DFT results

According to rev-vdW-DF2, solid Ir2(C3H3N2)2(CO)4 (C3H3N2 has SMILES c1cn[n-]c1) (molecular crystal, space group Pnma, 4 formula units per primitive cell, hypothetical packing copied from the Rh analogue) has a crystal density of 3.181 g/cm^3, a shortest cell axis length of 6.408 Å, a second-longest unit-cell edge of 13.148 Å and a lattice constant along the longest cell axis of 15.630 Å.
According to B3LYP-D4/C-PCM, the transition state in the aqueous cleavage of the Si-Ge bond of SiH2(GeH3)-GeH3 (a cluster model of SiGe) by acid hydrolysis with H3O⁺ (3 further explicit waters, etchant at 1 mol/L, direct path with no adduct; at this point: Si-O forms, Si-Ge breaks and 2 H transfers) has a silicon–germanium separation along the bond to the leaving group of 3.060 Å, a magnitude of the unstable-mode frequency of 434 cm-1, an interatomic distance r(Si-O) for the developing bond of 1.778 Å and an angle θ between the incipient bond and the bond to the leaving group (LG) of 173 °.
At the hybrid DFT (HSE06) level, interstitial Ta in monoclinic HfO2 (P21/c) (net spin 0 μB at charge +5 and 1 μB at charge +4) (remark: the same atoms are lower as another defect; an unsure charge correction; from an extrapolated curve; such barriers missed their lab check, and real ones can be far lower) shows a classical electron-capture energy barrier from the crossing of the configuration-coordinate curves, initial charge +5 of 1.84 eV.
According to r2SCAN ΔSCF on r2SCAN+rVV10 geometries, an N atom (bonded to 2 C, and to Cu of the surface) of intact adsorbed pyridine on clean Cu(100) (adsorbed at a surface density of 0.99 × 10¹⁴ per cm²) (remark: not checked against measurements) has a core-level N 1s binding-energy shift (relative to N bonded to 2 C in gaseous pyridine, after adding the adsorbate-free surface's work function) of -1.97 eV, an initial-state part of the N 1s shift (relative to N bonded to 2 C in gaseous pyridine, after adding the adsorbate-free surface's work function) of 1.68 eV and a final-state (screening) part of the N 1s shift (relative to N bonded to 2 C in gaseous pyridine, after adding the adsorbate-free surface's work function) of -3.65 eV.
According to r2SCAN-D4//ωB97X-D3(BJ), the gas-phase EI fragmentation InCl(OH₂) + e⁻ → [In(OH₂)]⁺ + Cl + 2e⁻ (remark: not checked against measurements) has a 0 K thermochemical threshold energy of 9.81 eV.
According to r2SCAN molecular dynamics, one impact of a neutral 25 eV Ar atom on (100)-oriented Si₀.₅Ge₀.₅ (2×1 surface reconstruction, termination of 1 Cl/dimer atom) (incident along the normal, aimed at a point 0.1 Å from the middle of the widest gap between the top atoms, on a line that passes 1.85 Å from Ge 1.2 Å below the top and 0.23 Å from Ge 2.5 Å below the top, slab at 0 K, depths below the host's highest atom, negative above it) (remark: one trajectory, not a mean) has a kinetic energy of the target slab 1.2 fs into the simulation of 0.00 eV, a kinetic energy of the target slab 7.1 fs into the simulation of 0.00 eV, a kinetic energy of the target slab 13 fs into the simulation of 0.00 eV, a kinetic energy of the target slab 19 fs into the simulation of 0.02 eV, a kinetic energy of the target slab 25 fs into the simulation of 0.08 eV and a kinetic energy of the target slab 31.1 fs into the simulation of 0.17 eV.
According to DFT (r2SCAN), a substitutional Nb impurity at the Ti site (NbTi) in TiSi₂ (titanium disilicide) (Fddd, No. 70) (remark: not checked against measurements) has a Nb impurity formation energy, referenced to bulk Nb and bulk Ti of -0.08 eV.
According to DFT (r2SCAN), the Σ3 (111)[1-10] symmetric tilt grain boundary in diamond-cubic Ge has a shortest Ge–Ge interatomic distance of 2.45 Å.
At the DFT (r2SCAN) level, Sc on Hf's site in HfZrO4 (Cmmm) shows a number of unpaired electrons (q = 0) of 1 and a number of unpaired electrons (q = -1) of 0.0.
According to a mean-field microkinetic model on RPBE//rev-vdW-DF2 (worse than guessing on published processes), thermal ALD of WSi₂ on Si-terminated tetragonal WSi₂(112) using W(C₆H₆)₂ and then SiH₂I₂ (doses: 10 Pa for 2 s then 100 Pa for 10 s, with 5 s purges) (remark: this model missed its lab check; the model has no sink for the precursor's carbon, so any that stays limits growth; some by-products' volatility is assumed; saturation is unsure, as dense layers rebuild the surface; no growth of WSi2; that may be false, as this functional puts deposition too far uphill; not yet steady) has a net Si gain per ALD cycle at a substrate temperature of 300 °C of 0.0067 atoms/nm² and a net W gain per ALD cycle at a substrate temperature of 300 °C of 0.00 atoms/nm².
According to DD-PBE0, interstitial O in amorphous In2O3 (at a site where it rests at charge 0 as a peroxide ion, with O bonded to In at 2.15 Å, In at 2.40 Å, and O bonded to In at 2.20 Å, In at 2.23 Å, In at 2.26 Å) (remark: a learned potential made the glass; not checked against measurements, and a related check on crystals missed; a single hole may be bound too weakly; one site in one model) has a (-1/0) acceptor level below the conduction band of 0.16 eV, a (-2/-1) double acceptor level below the conduction band of 1.19 eV, a (-1/0) acceptor level above the valence band of 2.37 eV and a (-2/-1) double acceptor level above the valence band of 1.35 eV.
According to r2SCAN ΔSCF, a Ga atom (neighbours O at 1.83, 1.90, 1.95 and 2.05 Å; H at 1.70 Å; nearest metal Zn at 2.90 Å; 1.7 Å from the defect) at interstitial H (charge -1; as H on metal; nearest metals Ga at 1.7 Å, Zn at 1.9 Å, Ga at 2.4 Å, Ga at 2.6 Å and Ga at 3.2 Å) in a-InGaZnO₄ obtained at a quenching rate of 3 K ps⁻¹ (remark: not checked against measurements; a learned potential made the glass; usually not the lowest form at this charge; without the cell's charged background, about 0.2 eV higher per unit of positive charge) has a XPS chemical shift ΔEb of the Ga 2p level relative to its mean in the defect-free film of -0.24 eV.
According to hybrid DFT (HSE06), a Si vacancy with added H near the interface of HfO2/SiO2 on Si0.75Ge0.25(001) strained to Si (3.1 Å into the Si₀.₇₅Ge₀.₂₅ from interface 1, its upper (001) face against SiO₂) (remark: one site in one model) has a total spin moment in charge state +1 of 0.00 μ_B, a closest-neighbor bond length of the H atom, to Si, charge state +1 of 1.487 Å and an IAO partial charge on H (charge state +1) of -0.09 e.
At the hybrid DFT (HSE06) level, Ag on Si's site in α-quartz SiO2 (P3221) (charge 0, spin 1/2, about C2 symmetry) (remark: HSE06, which gave the structure, may spread the hole too far) shows a total spin population on the Ag atoms of 0.10 electrons, a total spin population on the O atoms of 0.89 electrons and a total spin population on the Si atoms of 0.01 electrons.
According to RPBE//rev-vdW-DF2, Al(CH₃CH(CH₂)CH₃)F* → Al(CH₃CH(CH₂)CH₃)* + F* on the Al/Ir-terminated IrAl(110) surface has a barrier height from the adsorbed reactant to the transition state of 0.78 eV.
According to transition-state theory on optB88-vdW//r2SCAN+rVV10, the reaction Hf(NMe2)4 → Hf(NMe2)3* + NMe2* (Hf(NMe2)4 = tetrakis(dimethylamido)hafnium) at a full inhibitor layer of 2,2,6,6-tetramethyl-3,5-heptanedione (enol) (bound by Hthd → C11H19O2* + ½ H2; 1.9 per nm²) on bare Ru(0001) (1.57 nm² cell, gas at 10 Pa) (remark: not checked against measurements; from a constrained structure, not a true saddle; the final products' energy is unknown; with estimated vibrations) has a log10 of the net rate per site in s⁻¹ at 150 °C, ignoring competing reactions of -56.8, a log10 of the net rate per site in s⁻¹ at 250 °C, ignoring competing reactions of -47.3 and a log10 of the net rate per site in s⁻¹ at 350 °C, ignoring competing reactions of -40.7.
At the DFT (PBEsol) level, polar orthorhombic (Pca21) HfO2 with Mg on 3.12% of the cation sites and compensating vacancies on 1.56% of the O sites (clamped to the polar phase's (001) plane at +3% biaxial strain, in its own lowest orientation, one quasi-random Hf31MgO63 cell) (remark: not checked against measurements) shows a total energy relative to the ferroelectric orthorhombic (Pca2_1) film of -24.0 meV per formula unit.
According to RPBE//rev-vdW-DF2, the conversion of adsorbed CHC(O)O and adsorbed oxygen into adsorbed CC(O)O and adsorbed OH on Ir(211) (remark: not checked against measurements) has a ΔE_rxn (species adsorbed separately) of -0.34 eV.
At the rev-vdW-DF2 level, the dissociation of adsorbed MoO(C₆H₆) into adsorbed Mo(C₆H₆) and O on O-precovered Mo(110) (10.7 O atoms per nm²) (surface cell area 1.12 nm²) (remark: this method missed its lab check on clean surfaces' barriers; the layer rearranges into a higher form than its reference, and a lower one may exist; the layer has a lower arrangement that the search missed; the barrier may be far too high, as the path may not begin at the reactant's lowest pose; only an estimate, as no saddle converged) shows a barrier height from the adsorbed reactant to the transition state of 1.66 eV.
At the r2SCAN-D4//ωB97X-D3(BJ) level, gaseous PdCpF (name: (cyclopentadienyl)fluoropalladium) (remark: not checked against measurements; a ground state's spin is unsure) shows an IP_vert of 8.02 eV, an adiabatic IE of 7.73 eV, an E(neutral) − E(anion) with both at the neutral equilibrium geometry of 1.43 eV and an EA_ad of 1.93 eV.
At the HSE06 (partly with r2SCAN force constants) + T-matrix and Boltzmann transport level, a substitutional Ti impurity at the Al site (TiAl) in AlN (aluminum nitride) (uncharged, spin moment 1 μB per defect, 1e20 defects per cm³, 300 K, single-mode relaxation time approximation) (remark: the same calculation in r2SCAN missed its lab check; leaves out scattering by the defect's spin or reorientation) shows a frequency at which the cumulative κL reaches 50% of its total of 3.5 THz and a phonon mean free path at 50% cumulative thermal conductivity of 390 nm.
According to r2SCAN+rVV10, RuO4 adsorbed on amorphous Al2O3 with 7.2 OH per nm² (1.11 nm² cell) (remark: includes a surface proton's move; one patch of a glass that a learned potential made; the slab has a lower form) has a shortest distance from the molecule's Ru to the surface's O of 2.49 Å and a Bader charge of the adsorbate of -0.13 e.
At the HSE06 (partly with r2SCAN force constants) + T-matrix and Boltzmann transport level, a substitutional Na impurity at the Si site (NaSi) in beta-silicon nitride (charge state -3, free-carrier scattering neglected, directionally averaged) (remark: the same calculation in r2SCAN missed its lab check on dopants that give free carriers; the defect's scattering is probably a little low; rough, as it's largely extrapolated to long waves; this method makes the pure crystal's conductivity far too high) shows a phonon thermal conductivity at 300 K and a defect density of 1 × 10²¹ cm⁻³ of 22.9 W/m-K.
At the optB88-vdW//r2SCAN+rVV10 level, the reaction IiPr → C9H15N2* + H* (by C-H scission; IiPr = 1,3-diisopropylimidazol-2-ylidene) on clean W(110) (1.13 nm² supercell) (remark: r2SCAN+rVV10 missed its lab check on barriers) shows a surface reaction barrier starting from the adsorbed state of 0.59 eV and an ETS relative to the separated reactants of -2.79 eV.
According to ωB97X-D3(BJ), gaseous Mn(MeCp)(CO)2 (name: dicarbonyl(methylcyclopentadienyl)manganese) (remark: a ground state's spin is unsure) has a shortest Mn–C bond length (central atom to ligand) of 1.844 Å, a maximum Mn–C distance (central atom to ligand) of 2.186 Å, an angle C-Mn-C of 104 °, a smallest C-Mn-MeCp angle of 128 degrees and a largest C-Mn-MeCp angle of 129 degrees.
At the LC-ωPBE-D3(BJ)/SMD//B3LYP-D4 level, the acid hydrolysis of the Si–F bond in Si(SiH₃)₃–F (a cluster model of halogen-etched silicon) by H₃O⁺ in aqueous solution (1 further explicit water, etchant at 1 mol/L, direct path with no adduct) (remark: this method missed its lab check; the change with temperature is unreliable; rough, as its top isn't a saddle; with so few waters the separated reactants lie too high, so the etchant seems too reactive) shows a log₁₀(k_TST/s⁻¹) per bond (80 °C, [etchant] = 1 M) of -3.6 and a log₁₀(k_TST/s⁻¹) per bond (160 °C, [etchant] = 1 M) of -1.9.
At the ωB97M(2)//PBE0-D3(BJ) level, the gas-phase reaction BH2(vinyl) → BH + C2H4 (remark: not checked against measurements; the saddle lies below the separated products) shows an enthalpy of activation, ΔH‡, at T = 298 K for one step of 240.9 kJ/mol.
At the r2SCAN with HSE06 band edges level, a substitutional H impurity at the Si site (HSi) in FeSi-type ruthenium monosilicide (P2₁3, No. 198) (remark: a charge may not be stable; a further charge may be stable; this method missed its lab check) shows a lower end of the stable charge-state range of -3 e.
According to ωB97M-V//r2SCAN+rVV10, fluorinated m-ZrO₂(1̄11) (18.0 F/nm²) with adsorbed SiH₄ (intact molecule, surface coverage 0.75 nm^-2) (remark: not checked against measurements; the surface is metastable, as it has a lower form) has an energy of adsorption, negative when adsorption is favorable of -0.34 eV.
According to scalar-relativistic r2SCAN, a free pair of neutral potassium and molybdenum atoms (pair energy minus the sum of the isolated-atom energies, lowest state found) (remark: not checked against measurements) has an interaction energy ΔE_int at 1.2 Å of 54.81 eV, an interaction energy ΔE_int at 1.3 Å of 37.14 eV, an interaction energy ΔE_int at 1.4 Å of 25.43 eV, an interaction energy ΔE_int at 1.5 Å of 17.49 eV, an interaction energy ΔE_int at 1.6 Å of 12.03 eV and an interaction energy ΔE_int at 1.8 Å of 6.043 eV.
According to r2SCAN-D4//ωB97X-D3(BJ), Mo(PF₃)₄ → Mo(PF₃)₃ + PF₃ (gas phase) (remark: not checked against measurements) has a BDE at 0 K of 1.56 eV.
According to DFT (r2SCAN), the Σ77 (8-23)[11-2] symmetric tilt grain boundary in CsCl-type RhAl has a minimum Al–Al separation of 2.54 Å, a closest Al-Rh approach of 2.38 Å and a minimum Rh–Rh separation of 2.46 Å.